Simulation summary

At the GGA-PBEsol level, K substituting for Ba in BaPtBi3 (P1) (1 in 6) shows a substitution energy of 1.37 eV.